{"formula": "CaScSn6", "sg": "P4/mmm", "xc": "r2SCAN", "⟨q_Bader⟩(Ca) [e]": 1.34, "⟨q_Bader⟩(Sc) [e]": 1.44, "⟨q_Bader⟩(Sn) [e]": -0.46}
{"formula": "Hf2NiPdCu2Ga2", "sg": "P-4m2", "xc": "r2SCAN", "⟨q_Bader⟩(Hf) [e]": 1.59, "⟨q_Bader⟩(Ni) [e]": -0.88, "⟨q_Bader⟩(Pd) [e]": -1.15, "⟨q_Bader⟩(Cu) [e]": -0.50, "⟨q_Bader⟩(Ga) [e]": -0.08}
{"formula": "RuOI2", "sg": "Immm", "xc": "r²SCAN+rVV10", "⟨q_Bader⟩(Ru) [e]": 1.15, "⟨q_Bader⟩(O) [e]": -0.89, "⟨q_Bader⟩(I) [e]": -0.13}
{"formula": "Co2NiPd6", "sg": "C2/m", "xc": "r2SCAN", "⟨q_Bader⟩(Co) [e]": 0.52, "⟨q_Bader⟩(Ni) [e]": 0.28, "⟨q_Bader⟩(Pd) [e]": -0.22}